Computed values

| Crystal | Space group | Case | Method | Remark | Result |
|---|---|---|---|---|---|
| orthorhombic InSc2N3 | Cmcm, #63 | - | r2SCAN+D3(BJ)-ATM | - | volume per atom 11.7 Å^3/atom |
| tetragonal Mn3Si4 (101) surface | I4/mmm, #139 | slab thickness = 8.5 Å | DFT (PBEsol) | - | magnetic moment 0.36 μB/atom |
| HfPtAl | P-62m | - | LDA (VWN) | doubtful: the cells may differ in a second way, such as a distortion that only some of them made, so their differences needn't come from the stated change | density of electronic states g(E) within roughly 0.4 eV on either side of the Fermi level 0.368 states/eV per atom |
| tetragonal Ag2KSbSe4 | I-42m, #121 | neutral K vacancy, 32-atom supercell | DFT (r2SCAN) | doubtful: a missing or small moment may come from starting with too little spin, or none | computed occupied-unoccupied gap 0.000 eV |